Computed values

Compound	Space group	Theory	Result
cubic Ta-Ni-Ga compound Ta3Ni4Ga5	P-43m	r2SCAN+rVV10	total magnetic moment per atom 0.00 μ_B/atom
elpasolite Cs2NaScBr6	Fm-3m	HSE06	calculated energy band gap 4.54 eV
MgHg2Se3	Imm2	r2SCAN+rVV10	compression modulus 52 GPa
Lu3YMg2Cd2	P-4m2	r2SCAN	E_f -0.20 eV atom⁻¹